Computed values

| crystal | space group | theory | calculated smallest direct gap [eV] |
|---|---|---|---|
| AlCOSc | R-3m, No. 166 | LMBJ | 1.659 |